First-principles data

[HSE06 on r2SCAN geometries] MgZnO2 (Pmc21) with Cl on 3.12% of the O sites (1.3×10²¹ cm⁻³), ordered alloy, periodic array of neutral dopants, site beside 2 Mg and 2 Zn, at the undoped r2SCAN lattice, site symmetry m, no spin-orbit coupling (remark: not checked against measurements; another form is close in energy, and other methods may prefer it): Fermi level position above the conduction band edge of the undoped host in the rigid-band approximation (RBA) at the same electron count = 1.103 eV, Fermi-level density of states N(EF) for the same number of electrons in rigid host bands = 2.2e+21 per eV per cm³